Calculated properties

β-Ga2O3, Li-Hf pair (Li_Ga–Hf_Ga), charge 0, spin 1/2, on the Ga site with 6 O at a mean 2.00 Å and the Ga site with 6 O at a mean 2.00 Å, about C1 symmetry, nucleus: Ga with 4 O at 1.81 to 1.90 Å, 1.9 Å from the atom with the most spin; PBEsol on HSE06 geometries (remark: the isotropic part lacks core polarization); A_iso(⁶⁹Ga): -70.8 MHz; ⁶⁹Ga anisotropic hyperfine parameter b (A∥ = a + 2b): 2.23 MHz
GaN, Mn-Al pair (Mn_Ga–Al_Ga), charge +1, spin 3/2, about C1 symmetry, nucleus: Ga with 4 N at 1.93 to 1.95 Å, 3.24 Å from the atom with the most spin; DD-PBE0 on HSE06 geometries (remark: the isotropic part lacks core polarization); A_iso(⁶⁹Ga): 23.1 MHz; ⁶⁹Ga anisotropic hyperfine parameter b (A∥ = a + 2b): 1.92 MHz
GaP, Ge on the P site (Ge_P), charge 0, spin 1/2, about C1 symmetry, nucleus: Ga with 3 P at 2.36 to 2.37 Å and 1 Ge at 2.38 Å, 2.38 Å from the atom with the most spin; HSE06 (remark: sensitive to the k-mesh; the isotropic part lacks core polarization); A_iso(⁶⁹Ga): -49.2 MHz; ⁶⁹Ga anisotropic hyperfine parameter b (A∥ = a + 2b): -0.71 MHz
GaAs, Pt interstitial (Pt_i), charge +1, spin 1/2, about C1 symmetry, nucleus: Ga with 4 As at 2.41 to 2.75 Å and 1 Pt at 2.49 Å, 2.75 Å from the atom with the most spin; PBEsol on HSE06 geometries (remark: the isotropic part lacks core polarization); A_iso(⁶⁹Ga): 0.10 MHz; ⁶⁹Ga anisotropic hyperfine parameter b (A∥ = a + 2b): -1.59 MHz